Computed values

subsurface interstitial O under the Si-terminated CoSi2(111) surface, the most weakly bound atom of an adsorbed layer of 10.1 O atoms/nm² (5 per cell), with the others left on the surface, most stable site up to 2.58 Å deep / BEEF-vdW on rescaled rev-vdW-DF2 geometries (remark: the same calculation in rev-vdW-DF2 missed its lab check on pure metals; the thin clean slab is slightly more stable with its upper planes slid; the layer reconstructs the surface, and other reconstructions may be lower; metastable, as a structure with a displaced host atom lies over 1 eV lower; reference state: metastable, as a structure with a displaced host atom lies lower) / energy relative to O on the surface: 1.06 eV
interstitial O in the subsurface of Co/Si-terminated CoSi(100), O areal density 1.3 nm⁻², energetically preferred site in the top 2.15 Å of the solid / r2SCAN+rVV10 on rescaled rev-vdW-DF2 geometries (remark: the same calculation in rev-vdW-DF2 missed its lab check on pure metals; the slab may have a lower magnetic state) / energy relative to O on the surface: 2.94 eV